Calculated properties

AgCrO2 (C2/m), +0.75% biaxial strain in the (010) plane
functional: GGA-PBEsol
distance from Cr to its farthest first-shell neighbor: 1.980 Å
strain component in the direction normal to (010): -0.537 %

orthorhombic CrTi2TaC4 (No. 65), uniaxial strain ∥ [001]: -1%
functional: GGA-PBE
distance from Cr to its farthest first-shell neighbor: 2.131 Å
average transverse strain: 0.210 %

orthorhombic WCr3O8 (No. 65), biaxially strained by -1.6% in the (001) plane
functional: GGA-PBEsol
distance from Cr to its farthest first-shell neighbor: 1.974 Å
strain component in the direction normal to (001): 1.337 %

orthorhombic chromium monoboride (No. 63)
functional: GGA-PBEsol
distance from Cr to its farthest first-shell neighbor: 2.248 Å

monoclinic chromium thiophosphate (No. 12), biaxially strained by -0.75% in the (001) plane
functional: rev-vdW-DF2
distance from Cr to its farthest first-shell neighbor: 2.424 Å
strain component in the direction normal to (001): 0.673 %

monoclinic VCrSe2 (No. 12), uniaxial strain ∥ [010]: -2.4%
functional: GGA-PBE
distance from Cr to its farthest first-shell neighbor: 3.032 Å
average transverse strain: 0.760 %

MnP-type chromium phosphide
functional: GGA-PBE
distance from Cr to its farthest first-shell neighbor: 2.413 Å

orthorhombic CrNbS4 (No. 65), biaxially strained by -1.5% in the (001) plane
functional: GGA-PBEsol
distance from Cr to its farthest first-shell neighbor: 2.315 Å
strain component in the direction normal to (001): 1.340 %

orthorhombic Cr3B4 (No. 71), biaxially strained by -1% in the (001) plane
functional: GGA-PBE
distance from Cr to its farthest first-shell neighbor: 2.333 Å
strain component in the direction normal to (001): 0.546 %

monoclinic CrPtS4 (No. 10), biaxially strained by +1% in the (100) plane
functional: rVV10
distance from Cr to its farthest first-shell neighbor: 2.412 Å
strain component in the direction normal to (100): -1.040 %

Ti2CrN3 (Immm), -0.8% biaxial strain in the (001) plane
functional: GGA-PBEsol
distance from Cr to its farthest first-shell neighbor: 2.072 Å
strain component in the direction normal to (001): 0.600 %

monoclinic V2CrTa3C6 (No. 12), biaxially strained by +2.4% in the (100) plane
functional: GGA-PBEsol
distance from Cr to its farthest first-shell neighbor: 2.158 Å
strain component in the direction normal to (100): -1.326 %

monoclinic chromium(II,III) fluoride (No. 15), uniaxial strain ∥ [010]: -2.25%
functional: GGA-PBE
distance from Cr to its farthest first-shell neighbor: 1.987 Å
average transverse strain: 0.079 %